tetragonal HfAsP (P4/nmm) / PET-MAD-S 1.6 (machine-learned potential) / bulk modulus 108 GPa